When beta-USi2 is calculated with PBEsol, the density of states within about 0.2 eV of the Fermi level is 1.828 states/eV per atom, the mean Fermi velocity is 1.738 10⁵ m/s, the spin polarisation near the Fermi level is 43.44 % and the largest spin moment on one atom is 1.272 μB.
When cubic AuNi4S8 (space group F-43m) is calculated with HISS, the density of states within about 0.4 eV of the Fermi level is 0.368 states/eV per atom.
We ran PET-OMat-S+D3(BJ) (machine-learned potential) on a Sb_{Cu} center in orthorhombic CuGeO3 (1 out of 8) (remark: not the ground state) and found that its substitution energy is -0.86 eV.
We ran HSE06 on the (100) tetragonal Ta2HfGe2 surface (space group P4/mbm) (film thickness 6.9 Å) (remark: doubtful: it includes the strain energy of another functional's geometry) and found that its surface energy is 2.47 J/m2.
When the (110) full-Heusler AlCo2Mn surface (film thickness 4.0 Å) is calculated with PBEsol+DMFT, the theoretical band gap is 0.00 eV.
When a Sb_{As} center in a sheet of AsP (1 out of 16) is calculated with HISS, the theoretical widest gap near the Fermi level is 2.746 eV and the theoretical gap between filled and empty levels is 2.746 eV.
We ran r2SCAN on an Y_{Ir}^{0} center in tetragonal InIrY2 (space group P4/mmm) (32-atom cell, chemical potentials of the pure elements) and found that its defect formation energy is 2.73 eV.
We ran PBEsol+DMFT on the (100) tetragonal SnIn2Rh2 surface (space group P4/mbm) (film thickness 3.5 Å) and found that its largest lasting moment of a d shell in the paramagnet is 0.068 μB, its largest instantaneous moment of a d shell is 1.136 μB and its mass enhancement of the quasiparticles is 1.091.
When the (110) tetragonal AuPt2 surface (space group I4/mmm) (film thickness 4.0 Å) is calculated with optB88-vdW, the work function is 5.95 eV.
When the (010) monoclinic InBi2S4Cl surface (space group C2/m) (film thickness 5.8 Å) is calculated with HSE06, the ionization energy is 6.11 eV.
We ran HSE06 on a Ta_{Al}^{0} center in hexagonal AlTa (space group P63/mmc) (36-atom cell, Ta-rich growth conditions) (remark: doubtful: it includes the strain energy of another functional's geometry) and found that its defect formation energy is 0.50 eV.
When the (110) tetragonal Ti3NbHfC5 surface (space group I4mm) (film thickness 6.6 Å) is calculated with r2SCAN, the density of states within about 0.2 eV of the Fermi level is 0.169 states/eV per atom.
We ran r2SCAN on the (100) orthorhombic AgPSe surface (space group Pnma) (film thickness 18.4 Å) and found that its work function is 4.57 eV.
When the (101) L10 CuAu surface (film thickness 15.5 Å) is calculated with r2SCAN+SOC, the work function is 5.01 eV.
When a neutral Au interstitial in SrAuF4 (space group I4/mcm) (24-atom cell) is calculated with r2SCAN, the density of states within about 0.4 eV of the Fermi level is 0.261 states/eV per atom.
We ran PBEsol on cubic IrRaNaH6 (space group F-43m) and found that its bulk modulus is 35 GPa.